Task: estimate the LAK on r2SCAN geometries result for an H atom (neighbours Ga at 1.64 Å (which has 4 O), In at 2.07 Å (5 O); nearest O at 2.49 and 2.49 Å) at an O vacancy holding one H (charge 0; as H on metal; the missing O was bonded to 2 In, 1 Ga and 1 Zn; nearest metals Ga at 2.1 Å, In at 2.2 Å, Zn at 2.3 Å, In at 2.3 Å and Zn at 3.3 Å) in amorphous InGaZnO4 (remark: not checked against measurements; a learned potential made the glass; the structure isn't a minimum in HSE06; it may ionize in a larger cell; this form is never the stable one in HSE06).
Answer: ¹H isotropic hyperfine parameter a 30.1 MHz, smallest-magnitude principal value of the ¹H hyperfine tensor 23.9 MHz, middle eigenvalue of the ¹H hyperfine matrix (ordered by magnitude) 24.8 MHz and largest-magnitude eigenvalue of the ¹H hyperfine matrix 41.7 MHz